Q: What does r2SCAN with spin–orbit coupling give for CdCu2In2Se5 [Cm, No. 8] (remark: The undoped crystal's own electrons and holes change the coefficient by 10 μV/K or more up to 10¹⁹ per cm³ at 300 K, up to 10²⁰ at 600 K and up to 10²⁰ at 900 K, and the second set's often at heavier doping and lower temperature too. Those values, of which some even have their sign reversed, hang on the gap, and on giving electrons and holes the same relaxation time. r2SCAN can close a real gap. HSE06 gives these bands a gap of 0.58 eV)?
A: The undoped Seebeck coefficient at room temperature is -33 μV K⁻¹, the undoped Seebeck coefficient at 600 K is -47 μV K⁻¹ and the undoped Seebeck coefficient at 900 K is -56 μV K⁻¹.

Task: estimate the DFT-r2SCAN result for Al5Mo [P6322, No. 182] (T = 600 K) (remark: metallic, and in good metals electrons carry most of the heat; by r2SCAN, their part is 62 W/(m K) at 300 K; the lattice part leaves out scattering by electrons, so may be too high).
Answer: lattice thermal conductivity κL in the a direction 5.3 W m-1 K-1, b-axis lattice thermal conductivity 5.3 W m-1 K-1 and lattice thermal conductivity along the c axis 7.2 W m-1 K-1

Task: estimate the r2SCAN with spin–orbit coupling result for As2BaMg [Fmm2, No. 42] (remark: The undoped crystal's own electrons and holes change the coefficient by 10 μV/K or more up to 10²⁰ per cm³ at 300 K, up to 10²¹ at 600 K and up to 10²¹ at 900 K, and the second set's often at heavier doping and lower temperature too. Those values, of which some even have their sign reversed, hang on the gap, and on giving electrons and holes the same relaxation time. r2SCAN usually makes a gap too narrow. HSE06 gives these bands a gap of 0.12 eV).
Answer: intrinsic a-axis conductivity normalised by the relaxation time τ at room temperature 2.2 ×10¹⁸ per Ω m s, intrinsic a-axis conductivity normalised by the relaxation time τ at 600 K 4.0 ×10¹⁸ per Ω m s, intrinsic a-axis conductivity normalised by the relaxation time τ at 900 K 5.9 ×10¹⁸ per Ω m s, intrinsic σ/τ along b at room temperature 0.10 ×10¹⁸ per Ω m s, intrinsic σ/τ along b at 600 K 0.11 ×10¹⁸ per Ω m s and intrinsic σ/τ along b at 900 K 0.14 ×10¹⁸ per Ω m s

Q: What does DFT-r2SCAN give for N7ScSi4Sr [P63mc, No. 186]?
A: The highest linear electro-optical (Pockels) coefficient is 1.19 pm/V, the (n³r)_max is 13.0 pm/V and the maximum electro-optic figure of merit n³r/ε (ε along the field) is 0.95 pm/V.

Q: What does r2SCAN with spin–orbit coupling give for p-type conduction in Al4CdSSb4 [R3m, No. 160] (remark: The undoped crystal's own electrons and holes change the coefficient by 10 μV/K or more up to 10¹⁸ per cm³ at 900 K, and the second set's often at heavier doping and lower temperature too. Those values hang on the gap, and on giving electrons and holes the same relaxation time. r2SCAN usually makes a gap too narrow. HSE06 gives these bands a gap of 1.14 eV)?
A: The thermopower at room temperature for a doping level of 1e+18 cm⁻³ is 365 μV K⁻¹, the thermopower at room temperature for a doping level of 1e+19 cm⁻³ is 174 μV K⁻¹ and the thermopower at room temperature for a doping level of 1e+20 cm⁻³ is 42 μV K⁻¹.

Q: What does r2SCAN+rVV10 and r2SCAN give for AlCsH8N4 [P4/n, No. 85]?
A: The centre of the most intense infrared absorption band is 3554 cm⁻¹, the integrated IR intensity (strongest peak) is 545 km/mol, the sum of infrared (IR) band intensities is 4070 km/mol and the highest polar longitudinal optical phonon frequency is 3559 cm⁻¹.

Task: estimate the r2SCAN+rVV10 result for ZnN4H8Cl2 [C2/m].
Answer: mass-specific isochoric heat capacity at 298 K 0.847 J/(g K)

Task: estimate the HSE06 with spin–orbit coupling result for p-type conduction in Ag2BInSe4 [I-4, No. 82].
Answer: thermopower at room temperature for a doping level of 1e+18 cm⁻³ 614 μV K⁻¹, thermopower at room temperature for a doping level of 1e+19 cm⁻³ 418 μV K⁻¹, thermopower at room temperature for a doping level of 1e+20 cm⁻³ 236 μV K⁻¹ and thermopower at room temperature for a doping level of 1e+21 cm⁻³ 92 μV K⁻¹